- N8 P4 Pb1 Sn1 [Pc], substitutional Si on the P site ($\mathrm{Si_{P}}$): the study of a defect (r2SCAN+rVV10, against HSE06's band edges, with one trapped carrier's self-interaction removed) defect formation energy E$_f$ (E$_F$ at midgap, most favorable chemical potentials) 0.71 eV
- Al1 Mg3 P1 Sb2 [C222$_1$]: r2SCAN+rVV10 bulk modulus K 49 GPa
- Cd1 Ge1 Li2 O4 [I$\bar{4}$2m]: DD-r2SCANH with spin-orbit coupling energy by which the lowest direct gap exceeds the band gap with the DD-r2SCANH functional 0.18 eV
- sodium strontium oxide (Na$_2$SrO$_2$) [P$\bar{3}$m1]: DFT-HSE06 theoretical band gap 4.30 eV
- CeZrC2 [R-3m], (10-14) surface: DFT-r2SCAN γ$_{surf}$ 1.11 J/m²
- indium vanadium chloride (In$_2$V$_3$Cl$_8$) [P6$_3$/mmc]: r2SCAN+rVV10 (remark: the magnetic order is undecided) total magnetic moment per atom 0.00 μB/atom
- ordered GeSe$_{0.8}$S$_{0.2}$ [Cm]: DFT-r2SCAN theoretical density 5.04 g/cm^3, energy of cohesion 3.41 eV/atom
- calcium thiosilicate [P2$_1$/m]: DFT-HSE06 theoretical smallest valence-to-conduction band separation at the same k-point 3.86 eV
- Cu1 Ge3 Sb1 Te1(0001) [P3m1]: r2SCAN+rVV10 γ$_{surf}$ 0.47 J/m²
- Sc-Zr-Ru-Ag compound Sc$_2$ZrRu$_2$Ag$_2$ [I4/mmm]: DFT-r2SCAN volume 17.6 A^3/atom
- yttrium(III) selenide [R$\bar{3}$m]: G0W0 with spin-orbit coupling theoretical band gap 2.97 eV
- B1 F1 H1 O4 V1(111) [P$\bar{1}$]: r2SCAN+U+rVV10 γ$_{surf}$ 0.17 J/m²